Simulation summary

DFT (r2SCAN) predicts that AuSbO4 (space group Cc) (at 300 K) has a lattice thermal conductivity of 9.4 W/(m K), an isotopically pure lattice thermal conductivity of 9.4 W/(m K), a lattice thermal conductivity in 100 nm grains of 5.7 W/(m K), a lattice thermal diffusivity of 3.6 mm²/s, an isochoric heat capacity of 2.59 MJ/(m³ K) and a heat capacity weighted anharmonic linewidth percent of frequency of 1.6.

DFT (r2SCAN) predicts that Ca2Nb2O7 (space group P-1) (at 300 K) has a lattice thermal conductivity (a) of 2.6 W/(m K), a lattice thermal conductivity (b) of 2.4 W/(m K) and a lattice thermal conductivity (c) of 2.6 W/(m K).

DFT (r2SCAN) predicts that Ba5Cl2O9Ru2 (space group P63/mmc, #194) (for T = 300 K) has a lattice thermal conductivity (a) of 1.3 W/(m K), a lattice thermal conductivity (b) of 1.3 W/(m K) and a lattice thermal conductivity (c) of 0.71 W/(m K).

DFT (r2SCAN) predicts that AsHO5Zn2 (space group P-1, #2) (for T = 300 K) has a lattice thermal conductivity (a) of 3.2 W/(m K), a lattice thermal conductivity (b) of 3.6 W/(m K) and a lattice thermal conductivity (c) of 2.6 W/(m K).

r²SCAN+U predicts that AsCrO6Sr (space group P312, #149) (for T = 300 K) has a lattice thermal conductivity of 4.7 W/(m K), an isotopically pure lattice thermal conductivity of 4.7 W/(m K), a lattice thermal conductivity in 100 nm grains of 3.6 W/(m K), a lattice thermal diffusivity of 1.9 mm²/s, an isochoric heat capacity of 2.40 MJ/(m³ K) and a heat capacity weighted anharmonic linewidth percent of frequency of 3.0.

DFT (r2SCAN) gives pyrochlore Gd2O7Sn2 (for T = 600 K) a lattice thermal conductivity of 2.4 W/(m K), an isotopically pure lattice thermal conductivity of 2.4 W/(m K), a lattice thermal conductivity in 100 nm grains of 1.9 W/(m K), a lattice thermal diffusivity of 0.80 mm²/s, an isochoric heat capacity of 2.96 MJ/(m³ K) and a heat capacity weighted anharmonic linewidth percent of frequency of 6.6.

DFT (r2SCAN) gives post-perovskite CaO3Ru (for T = 300 K) a lattice thermal conductivity of 17 W/(m K), an isotopically pure lattice thermal conductivity of 17 W/(m K), a lattice thermal conductivity in 100 nm grains of 11 W/(m K), a lattice thermal diffusivity of 5.8 mm²/s, an isochoric heat capacity of 2.88 MJ/(m³ K) and a heat capacity weighted anharmonic linewidth percent of frequency of 0.96.

r²SCAN+U gives olivine NiO4P (for T = 600 K) a lattice thermal conductivity of 3.6 W/(m K), an isotopically pure lattice thermal conductivity of 3.6 W/(m K), a lattice thermal conductivity in 100 nm grains of 2.9 W/(m K), a lattice thermal diffusivity of 1.0 mm²/s, an isochoric heat capacity of 3.46 MJ/(m³ K) and a heat capacity weighted anharmonic linewidth percent of frequency of 4.1.